First-principles data

Task: estimate the DFT (PBEsol) result for Co₅Pd₃ (Amm2).
Answer: volume 12.1 Å³/atom

Task: estimate the hybrid DFT (HSE06) result for ordered BaSn₀.₅Ge₀.₅O₃ (P2₁).
Answer: calculated band gap 4.48 eV

Task: estimate the HSE06@PBE result for the (010) surface of InGaAl2P2Sb2 (Cm) (8.3 Å film).
Answer: electron affinity 3.50 eV

Task: estimate the hybrid DFT (HSE06) result for the (110) face of β-Ni₂P₂O₇ (14.9 Å film) (remark: not the ground state).
Answer: mean distance to the nearest neighbour 1.614 Å, distance between the film's outermost nuclei 14.00 Å and shortest distance between two atoms 1.512 Å

Q: What does DFT (r2SCAN) give for the (11-20) face of ordered K₂Mg₀.₅Cd₀.₅Sn (P-6m2) (13.0 Å film)?
A: The surface energy is 0.37 J/m2.

Task: estimate the DFT (r2SCAN) result for As_{Ge} (4-fold site) in ZrCuGe₂ (P4/nmm) (1 in 16).
Answer: density of states within about 0.4 eV of the Fermi level 0.319 states/eV per atom

Q: What does DFT (r2SCAN) give for the (11-20) face of Sc₄IrCoNi₂ (R-3m) (8.9 Å film)?
A: The surface energy is 1.63 J/m2.

Task: estimate the PET-OMat-S (machine-learned potential) result for Ti₂ZrNi₄Si₄ (Immm).
Answer: elastic Debye temperature 558.0 K